DFT results

We ran RPBE on GeTe (R3m) (polar rhombohedral structure, in uniaxial strain normal to (11-20), lateral lattice held) (remark: not checked against measurements; in r2SCAN an instability sets in before the peak) and found that its σ_ideal (uniaxial strain, first true-stress peak) is 7.09 GPa and its engineering tensile strain at peak stress is 24 %.